Q: What does r2SCAN give for a near-interface Si vacancy in a pseudomorphic Si₀.₅Ge₀.₅/Si(001) heterostructure (3.4 Å into Si from interface 1, 4-fold Si-coordinated site) (remark: one site in one model; shallow levels aren't counted; the defect moves or rebonds away from this site)?
A: The stable charge with the Fermi level at the VBM of Si0.5Ge0.5 is 0.00 e and the stable charge with the Fermi level at the CBM of Si0.5Ge0.5 is -2 e.